Crystal  System  Functional  Remark  Electron-impact total ionization cross section (TICS) at 70 eV [Å²]  Electron-impact total ionization cross section (TICS) at 100 eV [Å²]  Electron-impact total ionization cross section (TICS) at 200 eV [Å²]  Electron-impact total ionization cross section (TICS) at 500 eV [Å²]  Electron-impact total ionization cross section (TICS) at 1000 eV [Å²]
gaseous Bi(SH)3  name: tris(sulfanyl)bismuth  binary-encounter-Bethe (BEB) theory on G0W0 levels//ωB97X-D3(BJ)  not checked against measurements  18.1  16.6  12.1  6.64  3.91
gaseous ZrCl3(OPh)  name: trichloro(phenoxo)zirconium  binary-encounter-Bethe (BEB) theory on G0W0 levels//ωB97X-D3(BJ)  not checked against measurements  29.1  28.2  22.3  13.0  7.87
gaseous MgCpPh  name: (cyclopentadienyl)(phenyl)magnesium  binary-encounter-Bethe (BEB) theory on G0W0 levels//ωB97X-D3(BJ)  not checked against measurements  29.5  28.2  21.8  12.6  7.58
gaseous HfCl3(hmds)  name: (bis(trimethylsilyl)amido)trichlorohafnium  binary-encounter-Bethe (BEB) theory on G0W0 levels//ωB97X-D3(BJ)  not checked against measurements  41.9  40.2  31.1  17.9  10.7
gaseous NiI(NH2)  name: amidoiodonickel  binary-encounter-Bethe (BEB) theory on G0W0 levels//ωB97X-D3(BJ)  not checked against measurements  11.6  11.2  9.16  5.68  3.56
gaseous Pt(OH)(hfac)  name: (hexafluoroacetylacetonato)(hydroxo)platinum  binary-encounter-Bethe (BEB) theory on G0W0 levels//ωB97X-D3(BJ)  not checked against measurements  25.4  26.5  23.3  14.9  9.36
gaseous BF(NH2)  name: amidofluoroboron  binary-encounter-Bethe (BEB) theory on G0W0 levels//ωB97X-D3(BJ)  not checked against measurements  5.46  5.52  4.65  2.88  1.79
gaseous WCl5(NHMe2)  name: pentachloro(dimethylamine)tungsten  binary-encounter-Bethe (BEB) theory on G0W0 levels//ωB97X-D3(BJ)  not checked against measurements  31.4  30.1  23.3  13.4  8.08
gaseous BMe2(dmp)  name: (3-dimethylaminopropyl)dimethylborane  binary-encounter-Bethe (BEB) theory on Hartree-Fock orbitals with an ωB97M-V threshold  not checked against measurements  23.1  22.5  17.9  10.4  6.31
gaseous TaOF2  name: difluorooxotantalum  binary-encounter-Bethe (BEB) theory on G0W0 levels//ωB97X-D3(BJ)  not checked against measurements  7.89  8.18  7.19  4.60  2.89
gaseous GePhCl3  name: trichloro(phenyl)germane  binary-encounter-Bethe (BEB) theory on G0W0 levels//ωB97X-D3(BJ)  not checked against measurements  26.5  25.5  19.7  11.3  6.82
gaseous HfCl4(PMe3)  name: tetrachloro(trimethylphosphine)hafnium  binary-encounter-Bethe (BEB) theory on G0W0 levels//ωB97X-D3(BJ)  not checked against measurements  31.0  29.6  22.8  13.1  7.83